First-principles data

r2SCAN+rVV10 gives Ba2ScSe6Zr (Fm-3m) a mean net atomic charge of Ba from Bader analysis of 1.55 e, a mean net atomic charge of Sc from Bader analysis of 1.78 e, a mean net atomic charge of Zr from Bader analysis of 2.06 e and a mean net atomic charge of Se from Bader analysis of -1.16 e. DFT (r2SCAN) gives CrTi2S4 (C2/m) a mean net atomic charge of Cr from Bader analysis of 1.25 e, a mean net atomic charge of Ti from Bader analysis of 1.69 e and a mean net atomic charge of S from Bader analysis of -1.16 e. DFT (r2SCAN) predicts that YPt2Ga3 (C2/m) has a mean net atomic charge of Y from Bader analysis of 1.83 e, a mean net atomic charge of Pt from Bader analysis of -1.46 e and a mean net atomic charge of Ga from Bader analysis of 0.37 e. r2SCAN+rVV10 gives Bi8Ni3Y4 (P-4m2) a mean net atomic charge of Y from Bader analysis of 1.64 e, a mean net atomic charge of Ni from Bader analysis of -0.50 e and a mean net atomic charge of Bi from Bader analysis of -0.63 e. DFT (r2SCAN) predicts that C2TmW (Pnma) has a mean net atomic charge of Tm from Bader analysis of 1.78 e, a mean net atomic charge of W from Bader analysis of 1.60 e and a mean net atomic charge of C from Bader analysis of -1.69 e. DFT (r2SCAN) predicts that CsKO3Te (P-3m1) has a mean net atomic charge of Cs from Bader analysis of 0.85 e, a mean net atomic charge of K from Bader analysis of 0.87 e, a mean net atomic charge of Te from Bader analysis of 2.11 e and a mean net atomic charge of O from Bader analysis of -1.28 e. DFT (r2SCAN) predicts that B4Cr2MnMo (Pmm2) has a mean net atomic charge of Mo from Bader analysis of 0.73 e, a mean net atomic charge of Cr from Bader analysis of 0.87 e, a mean net atomic charge of Mn from Bader analysis of 0.69 e and a mean net atomic charge of B from Bader analysis of -0.79 e. DFT (r2SCAN) predicts that Ba3Cl2Dy2O5 (I4/mmm) has a mean net atomic charge of Ba from Bader analysis of 1.56 e, a mean net atomic charge of Dy from Bader analysis of 2.10 e, a mean net atomic charge of O from Bader analysis of -1.45 e and a mean net atomic charge of Cl from Bader analysis of -0.82 e. DFT (r2SCAN) predicts that Fe5Rh (P4/mmm) has a mean net atomic charge of Fe from Bader analysis of 0.14 e and a mean net atomic charge of Rh from Bader analysis of -0.70 e. DFT (r2SCAN) gives MgNb2O6 (Pbcn) a mean net atomic charge of Mg from Bader analysis of 1.78 e, a mean net atomic charge of Nb from Bader analysis of 2.86 e and a mean net atomic charge of O from Bader analysis of -1.25 e. r2SCAN+rVV10 predicts that tin(IV) sulfate (C2/m) has a mean net atomic charge of Sn from Bader analysis of 2.68 e, a mean net atomic charge of S from Bader analysis of 4.00 e and a mean net atomic charge of O from Bader analysis of -1.33 e. r2SCAN+rVV10 predicts that KSnSbTe3 (P21/m) has a mean net atomic charge of K from Bader analysis of 0.81 e, a mean net atomic charge of Sn from Bader analysis of 0.47 e, a mean net atomic charge of Sb from Bader analysis of 0.71 e and a mean net atomic charge of Te from Bader analysis of -0.66 e. DFT (r2SCAN) gives Ag5In2Mg (I4/mmm) a mean net atomic charge of Mg from Bader analysis of 1.56 e, a mean net atomic charge of Ag from Bader analysis of -0.39 e and a mean net atomic charge of In from Bader analysis of 0.18 e. r2SCAN+U gives CsMn3O6 (C2/m) a mean net atomic charge of Cs from Bader analysis of 0.92 e, a mean net atomic charge of Mn from Bader analysis of 1.92 e and a mean net atomic charge of O from Bader analysis of -1.11 e. DFT (r2SCAN) predicts that BaH5Ir (Pna21) has a mean net atomic charge of Ba from Bader analysis of 1.53 e, a mean net atomic charge of Ir from Bader analysis of 0.17 e and a mean net atomic charge of H from Bader analysis of -0.34 e. DFT (r2SCAN) gives Hf2Se3 (C2/m) a mean net atomic charge of Hf from Bader analysis of 1.85 e and a mean net atomic charge of Se from Bader analysis of -1.24 e.